DFT results

CrPdOSe in Cm, under +2.25% shear between [010] and [100] / LDA / DOS within ~0.4 eV of EF: 0.641 states/eV per atom / maximum local spin moment: 1.946 Bohr magnetons / elastic strain energy: 0.852 meV atom⁻¹ / shear stress τ: 0.893 GPa
Pb3HfTi2O9 in Cmmm, under an applied pressure of 4 GPa / r2SCAN (remark: doubtful) / CBM effective mass: 0.77 mₑ